First-principles data

AlClF adsorbed on Al-terminated RuAl(100) by rev-vdW-DF2 (remark: this method missed its lab check) => formation energy (against Al(s), HCl(g), HF(g) and H2(g)) -3.48 eV
zinc blende GaP, Zn_Ga–O_P pair, μ_tot(q = -1) = 1 μB, μ_tot(q = -2) = 0 μB by DD-r²SCAN (remark: one charge is never the lowest (negative U); the pair isn't bound at some charges; such values missed their lab check) => vertical photoionization energy (electron release from charge -2) 1.65 eV, vertical emission energy if radiative (hole capture at charge -2) 0.70 eV
low-density amorphous InGaZnO4 (4.75 g/cm³), O atom (bonded to 1 In, 1 Ga and 1 Zn; 3.46 Å from the defect) at interstitial H (charge -1; as H on metal; nearest metals Ga at 1.5 Å, Ga at 3.2 Å and In at 4.0 Å) by DFT (r2SCAN) (remark: such values missed their lab check; a learned potential made the glass; usually not the lowest form at this charge) => quadrupole coupling C_Q of ¹⁷O 3.12 MHz, field-gradient asymmetry η 0.80
(0001)-oriented wurtzite GaN between short-circuited tantalum-terminated TaC(111) electrodes, 8 cation planes thick, rock-salt TaC strained to fit the film, single domain, at the interface that the polarization points away from by r²SCAN+rVV10 (remark: not checked against measurements; an interface reacted) => distance from the film's outermost cations to the electrode's first plane 2.72 Å, buckling of the electrode's first plane 0.00 Å, Bader charge of the nearer half of the electrode 4.68 e/nm², mean Bader charge of the film's outermost N -1.64 e, greatest height of the film's N beyond its outermost cations 0.62 Å
W(110)/m-ZrO2(001) (P21/c)/W(110) capacitor under short-circuit boundary conditions, 8 cation planes thick, clamped to the polar phase's lattice, twofold axis a along the polar phase's long axis, bcc W strained to fit the film, abrupt single-domain model by PBEsol with a finer k-mesh on r²SCAN+rVV10 geometries (remark: not checked against measurements) => energy relative to the same capacitor with a polar film -18 meV per formula unit
Mn4 cluster adsorbed on clean GaN(10-10), most stable configuration found, no reaction with the surface by DFT (PBEsol) (remark: the same calculation in r2SCAN+rVV10 missed its lab check; a much lower form may have been missed; the flat form isn't level) => binding energy per atom against isolated adatoms (positive if bound) 0.55 eV, energy to detach one atom as an isolated adatom 1.44 eV, binding energy per atom against free atoms (positive if bound) 3.07 eV, energy to split into adsorbed clusters of 2 and 2 atoms 1.08 eV
beta-SiC, B_Si–Al_Si pair, 3C polytype, charge 0, Cs symmetry, local vibrational mode: the only one, mostly of atoms other than the defect's B, in a phonon gap by DFT (r2SCAN) (remark: its lab check passed, but had no case like this) => harmonic wavenumber 701 cm-1, harmonic wavenumber (¹⁰B in place of ¹¹B at the defect's B) 703 cm-1
the reaction CH3CH2CH2* → CH3CHCH2* + H* on Mo(321) by harmonic transition-state theory on rev-vdW-DF2 (remark: this method missed its lab check on barriers) => log10 of the forward rate constant in s⁻¹ (200 °C) 12.3, log10 of the forward rate constant in s⁻¹ (300 °C) 12.4, log10 of the forward rate constant in s⁻¹ (400 °C) 12.6, log10 of the backward rate constant in s⁻¹ (300 °C, per site at unit coverages) 8.0